Calculated properties

With r2SCAN+rVV10, we obtain for Y2TeI2 (0001) [R-3m] a surface formation energy of 0.11 J/m2.
With G0W0@r2SCAN, we obtain for NdBrF2 [P21/m] (gap: G0W0) (remark: 4f levels left out) a calculated smallest direct gap from G₀W₀, neglecting the electron–hole interaction of 7.48 eV.